{"formula": "HfZrBeGe₃Se", "sg": "P4/nmm", "xc": "r²SCAN", "ECS flatness": 3.37, "fractional area of the dominant set of symmetry-equivalent faces on the Wulff polyhedron [%]": 61, "area-averaged γ of the equilibrium crystal shape (ECS) [J/m2]": 0.71, "nanoparticle formation energy (size 5 nm) [eV/atom]": -0.588, "degree of sphericity of the equilibrium crystal habit": 0.73}
{"formula": "RbAsSeS₅", "sg": "Pmn2₁", "xc": "r2SCAN+rVV10", "ECS flatness": 1.08}
{"formula": "TlCa2Mo2ReO12", "sg": "P2/c", "xc": "r²SCAN", "ECS flatness": 3.32, "fractional area of the dominant set of symmetry-equivalent faces on the Wulff polyhedron [%]": 66, "area-averaged γ of the equilibrium crystal shape (ECS) [J/m2]": 0.23}
{"formula": "Na3CuF6", "sg": "R-3", "xc": "r2SCAN+U", "ECS flatness": 1, "particle elongation (Gibbs–Wulff construction)": 1.04}
{"formula": "Bi3Ga5O12", "sg": "R3c", "xc": "r2SCAN+rVV10", "ECS flatness": 1}
{"formula": "barium ruthenium oxide Ba₇Ru₈O₃₂", "sg": "P4̄", "xc": "r²SCAN", "remark": "with most of the surface rearranged", "ECS flatness": 1.23, "area-averaged γ of the equilibrium crystal shape (ECS) [J/m2]": 0.38, "nanoparticle formation energy (size 5 nm) [eV/atom]": -1.627, "degree of sphericity of the equilibrium crystal habit": 0.92}
{"formula": "Sc₂W₃O₁₂ (scandium tungstate)", "sg": "Ia3̄d", "xc": "r²SCAN", "ECS flatness": 1, "particle elongation (Gibbs–Wulff construction)": 1, "degree of sphericity of the equilibrium crystal habit": 0.93}